DFT results

When intermetallic Li8Pb (I4/mmm, no. 139) (on the lattice of Li8Ge) is calculated with HSE06, the density of states within about 0.2 eV of the Fermi level is 0.288 states/eV per atom.
When C6H8O5 (P2/c, no. 13) (at 3 GPa) is calculated with HSE06+D3, the calculated band gap is 3.67 eV.
When O1-nickel dioxide (P-3m1, no. 164) (+1.6% uniaxial strain along [1-100]) is calculated with HSE06+D3 (remark: doubtful), the hole mass (harmonic mean over directions) is 1.803 m_e.
We ran r2SCAN+D3(BJ) on CdSbI (P21/m, no. 11) (remark: doubtful) and found that its volume is 38.6 Å³/atom.